Computed values

With rev-vdW-DF2, we obtain for CCCHO(a) → CCCO(a) + H(a) on the Ru(101̄5) facet (remark: this method missed its lab check) an activation barrier from the adsorbed reactant of 0.56 eV.